When Ta in an interstitial position in monoclinic HfO2 (net magnetization 0 μB (q = +3), 1 μB (q = +2)) is calculated with HSE06 (remark: the spin is unsure; a lower electronic state was found; such values missed their lab check), the Franck–Condon energy E_FC in final charge state +3, from the ground-state geometry of initial charge state +2 is 0.92 eV, the S_HR in charge state +3, from the geometry of charge state +2 is 26, the ħΩ (charge +3, +3/+2 configuration coordinate) is 28 meV, the Franck–Condon energy E_FC in final charge state +2, from the ground-state geometry of initial charge state +3 is 0.95 eV, the S_HR in charge state +2, from the geometry of charge state +3 is 26 and the ħΩ (charge +2, +3/+2 configuration coordinate) is 29 meV.